Computed values

Task: estimate the r2SCAN result for V₃AsO₉ in Cc.
Answer: elastic modulus c11 28.6 GPa, elastic modulus c12 8.5 GPa, elastic modulus c13 2.8 GPa, elastic modulus c22 27.0 GPa, elastic modulus c23 3.2 GPa and elastic modulus c33 11.4 GPa

Q: What does r2SCAN give for Ca2FeSn2 in C2/m?
A: The avg. Bader charge (Ca) is 1.36 e, the avg. Bader charge (Fe) is -0.15 e and the avg. Bader charge (Sn) is -1.29 e.